Crystal & System & Theory & Remark & ΔG(INT3, adduct) vs. separated reactants at 25 °C [kJ mol⁻¹] & Relative free energy of the product complex (PC) at 25 °C, with the sum of the isolated reactants set to zero [kJ mol⁻¹] \\
\hline
reaction of H$_3$O⁺(aq) with the SiO$_2$ model cluster Si(OH)F$_2$-OSiH$_3$ that hydrolyzes the Si–O bond & with 6 extra explicit water molecules and 1 M etchant, via an associative route & LC-ωPBE-D3(BJ)/SMD//B3LYP-D4 & this method missed its lab check; probably too high, as the hydronium must stay beside the bond & 59.2 & 39.3 \\